DFT results

formula  space group  method  result
SnTi2Zn2O8  C2/m, no. 12  LC-ωPBE  theoretical min. direct gap 9.877 eV; arithmetic mean of the Voigt and Reuss shear moduli 41.21 GPa; E_VRH 113.7 GPa; Hill-averaged Poisson ratio 0.379; polycrystalline P-wave velocity 6.337 km/s; aggregate shear-wave velocity VS 2.795 km/s
AgAuZnSiS4  I-4  BLYP  theoretical min. direct gap 0.887 eV